Calculated properties

Crystal & Symmetry & Case & Functional & Remark & Result \\
\hline
IrCuAl & #156 & - & DFT-PBE & - & density of states within about 0.2 eV of the Fermi energy 0.435 states/eV per atom; avg. Fermi velocity v$_F$ 5.655 10⁵ m/s \\
Si2GeSn & R3m & +3% biaxial strain in the (10-10) plane & DFT (LDA) & - & density of states within about 0.2 eV of the Fermi energy 0.083 states/eV per atom \\
CoNiSi & #216 & - & DFT-PBEsol & - & density of states within about 0.2 eV of the Fermi energy 1.584 states/eV per atom; avg. Fermi velocity v$_F$ 1.925 10⁵ m/s; spin polarisation near the Fermi level -65.79 %; max. atomic spin moment m$_s$ 1.194 μ_B \\
Cd2Si2As3I3 & Cm & on the lattice of Cd2Si2As3Br3 & rev-vdW-DF2 & - & density of states within about 0.2 eV of the Fermi energy 0.303 states/eV per atom \\
GaAl$_3$ & #12 & - & DFT-PBE & - & density of states within about 0.2 eV of the Fermi energy 0.409 states/eV per atom \\
Heusler Ni2MnSn & Fm-3m & - & DFT-PBEsol & - & density of states within about 0.2 eV of the Fermi energy 0.658 states/eV per atom; avg. Fermi velocity v$_F$ 4.405 10⁵ m/s; spin polarisation near the Fermi level -27.73 %; max. atomic spin moment m$_s$ 3.466 μ_B; ħω_p (directional average) 5.716 eV; ρ$_{0λ}$ averaged over transport directions 8.765 10⁻¹⁶ Ω m² \\
ZrHfSi$_2$ & #47 & - & DFT (r2SCAN) & - & density of states within about 0.2 eV of the Fermi energy 0.398 states/eV per atom; avg. Fermi velocity v$_F$ 4.534 10⁵ m/s \\
Pb2Ge2Se3Te3 & Cm & +4.5% uniaxial strain along [010] & DFT-PBE & - & density of states within about 0.2 eV of the Fermi energy 0.492 states/eV per atom \\
ReFePdNi$_5$ & #123 & - & PW91 & - & density of states within about 0.2 eV of the Fermi energy 1.316 states/eV per atom; spin polarisation near the Fermi level -32.86 %; max. atomic spin moment m$_s$ 3.021 μ_B \\
Mg$_2$Sn$_3$O$_5$ & #119 & in the Mg$_2$Zn$_3$O$_5$ lattice & PBE+D3(BJ) & - & density of states within about 0.2 eV of the Fermi energy 0.277 states/eV per atom \\
LiZn & #227 & - & DFT (r2SCAN) & - & density of states within about 0.2 eV of the Fermi energy 0.291 states/eV per atom; avg. Fermi velocity v$_F$ 10.67 10⁵ m/s; Hill shear modulus 30.15 GPa; aggregate Young's modulus Y (VRH) 74.26 GPa; elastic constant C$_{11}$ 64.28 GPa; elastic constant C$_{12}$ 36.96 GPa \\
AlBCTe & #156 & - & rVV10 & - & density of states within about 0.2 eV of the Fermi energy 0.284 states/eV per atom; avg. Fermi velocity v$_F$ 9.102 10⁵ m/s \\
NbWO4 & I-4m2 & +2.4% biaxial strain in the (001) plane & DFT (r2SCAN) & - & density of states within about 0.2 eV of the Fermi energy 0.259 states/eV per atom; E(ε) − E(0) 29.99 meV atom⁻¹; average in-plane stress (tensile positive) 16.97 GPa \\
Ni$_3$Sb & #166 & - & DFT (LDA) & - & density of states within about 0.2 eV of the Fermi energy 1.621 states/eV per atom; avg. Fermi velocity v$_F$ 1.667 10⁵ m/s; spin polarisation near the Fermi level -58.76 %; max. atomic spin moment m$_s$ 0.518 μ_B \\
Na$_4$AgTl$_3$ & #115 & - & DFT-PBEsol & doubtful & density of states within about 0.2 eV of the Fermi energy 0.361 states/eV per atom \\
Ru$_3$SnC & #221 & - & DFT-PBE & - & density of states within about 0.2 eV of the Fermi energy 0.306 states/eV per atom \\